DFT results

## ordered CuGa0.5Al0.5Se2 (space group I-4, #82)
r2SCAN's bands fitted to HSE06's (with spin-orbit coupling) results
SOC-included HSE06 gap of the input bands: 1.78 eV

## GaNaTe2 (space group I4/mcm, #140)
r2SCAN's bands fitted to HSE06's (with spin-orbit coupling) results
SOC-included HSE06 gap of the input bands: 0.76 eV

## CeS7Sr3 (space group Imm2, #44)
r2SCAN's bands fitted to HSE06's (with spin-orbit coupling) results
SOC-included HSE06 gap of the input bands: 1.81 eV

## Hg2MgS3 (space group Imm2, #44)
r2SCAN's bands fitted to HSE06's (with spin-orbit coupling) results
SOC-included HSE06 gap of the input bands: 1.53 eV

## Cd3S2Te (space group Fdd2, #43)
r2SCAN's bands fitted to HSE06's (with spin-orbit coupling) results
SOC-included HSE06 gap of the input bands: 1.56 eV

## SeSi (space group Pnma, #62)
r2SCAN's bands fitted to HSE06's (with spin-orbit coupling) results
SOC-included HSE06 gap of the input bands: 0.42 eV

## InTe (space group P63/mmc, #194), temperature: 300, bands: hse06, carriers: electrons, doping: 19
r2SCAN's bands fitted to HSE06's (with spin-orbit coupling) results
SOC-included HSE06 gap of the input bands: 0.70 eV

## ZnGeAsP (space group I212121)
r2SCAN's bands fitted to HSE06's (with spin-orbit coupling) results
SOC-included HSE06 gap of the input bands: 1.60 eV

## ordered Mg0.5Cd0.5SnP2 (space group I-4, #82), temperature: 600, bands: hse06, carriers: electrons, doping: 19
r2SCAN's bands fitted to HSE06's (with spin-orbit coupling) results
SOC-included HSE06 gap of the input bands: 1.72 eV

## ordered Ge0.5Si0.5S2 (space group I-4, #82)
r2SCAN's bands fitted to HSE06's (with spin-orbit coupling) results
SOC-included HSE06 gap of the input bands: 3.47 eV

## Na2O2Pd (space group Immm, #71)
r2SCAN's bands fitted to HSE06's (with spin-orbit coupling) results
SOC-included HSE06 gap of the input bands: 3.11 eV

## Bi2Se3 (space group Pnma, #62)
r2SCAN's bands fitted to HSE06's (with spin-orbit coupling) results
SOC-included HSE06 gap of the input bands: 0.91 eV